Calculated properties

Compound & Symmetry & Case & Theory & Remark & Result \\
\hline
Al$_2$O$_3$/As-terminated In$_{0.5}$Ga$_{0.5}$As(001) & - & As atom (bonded to 1 H at 1.53 Å, 2 Ga at 2.49 to 2.50 Å and 1 In at 2.66 Å; bonded to the added H; 9.7 Å into the In0.5Ga0.5As from the other interface) at interstitial H (charge +1; 9.0 Å into the In0.5Ga0.5As from the interface) in a stack & PBEsol ΔSCF on HSE06 geometries & atoms' shifts narrowly missed their lab check; one small model of the interface; the alloy is an ordered stand-in & As 3d CLS vs. the mean BE in the defect-free In$_{0.5}$Ga$_{0.5}$As interior 0.72 eV; As 3d ΔBE (initial-state part, ref. mean BE inside In$_{0.5}$Ga$_{0.5}$As without the defect) 0.59 eV; ΔE$_B$(As 3d), final-state component, referred to the average line inside the In$_{0.5}$Ga$_{0.5}$As in the defect-free structure 0.13 eV \\
zinc-blende AlAs & F-43m & Si on Al's site next to interstitial H, charge 0, atom: As with 3 Al at 2.46 Å and 1 Si at 2.84 Å, 2.8 Å from the defect & r2SCAN ΔSCF & such values missed their lab check; one k-point can split like atoms by about 0.3 eV & As 3d core-electron binding energy shift (ΔCEBE) relative to the pristine lattice -0.37 eV; initial-state contribution to the As 3d core-level shift relative to the perfect crystal -0.22 eV; core-hole screening component of the arsenic 3d XPS chemical shift vs. the defect-free crystal -0.15 eV \\
cubic BAs & F-43m & As on B's site next to Si on B's site, charge -1, atom: As with 3 B at 2.04 to 2.06 Å and 1 As at 2.72 Å, bonded to the defect's own As & PBEsol ΔSCF on r2SCAN geometries & such values missed their lab check; one k-point can split like atoms by about 0.3 eV & As 3d core-electron binding energy shift (ΔCEBE) relative to the pristine lattice -1.32 eV \\
CuAu-I ordered In$_{0.5}$Ga$_{0.5}$As & - & Au incorporated on the Ga sublattice (AuGa), In and Ga in alternate (001) planes (the real alloy is mostly random), charge 0, atom: As with 1 Ga at 2.43 Å, 1 Au at 2.52 Å and 2 In at 2.64 Å, 2.5 Å from the defect & r2SCAN ΔSCF & such values missed their lab check; one k-point can split like atoms by about 0.3 eV; less sure, as charge may have moved towards the hole & As 3d core-electron binding energy shift (ΔCEBE) relative to the pristine lattice -0.10 eV; core-hole screening component of the arsenic 3d XPS chemical shift vs. the defect-free crystal -0.28 eV \\
zinc-blende GaAs & - & S–H defect pair (S$_{As}$–H$_{i}$), charge 0, atom: As with 4 Ga at 2.42 to 2.46 Å, 2.9 Å from the defect & HSE06 ΔSCF on r2SCAN geometries & such values missed their lab check; one k-point can split like atoms by about 0.3 eV & As 3d core-electron binding energy shift (ΔCEBE) relative to the pristine lattice -0.14 eV \\
4H-SiC & - & As–F defect pair (As$_{Si}$–F$_{i}$), 4H polytype, charge 0, on the Si site with 4 C at 1.88 to 1.89 Å, atom: As with 4 C at 1.93 to 1.95 Å, part of the defect & r2SCAN ΔSCF & such values missed their lab check & As 3d core-level binding energy shift relative to substitutional As on the Si site in charge state +1 -0.43 eV; As 3d BE shift due to initial-state effects, relative to the As-on-Si defect at q = +1 -0.40 eV; final-state contribution to the As 3d core-level shift relative to As on the Si site in charge state +1 -0.03 eV \\